First-principles data

## CsAuTe (cesium gold telluride), slab model of the (001) surface, ~14 Å thick, outermost Cs replaced by K
HSE06 results
computed VBM–CBM gap: 1.79 eV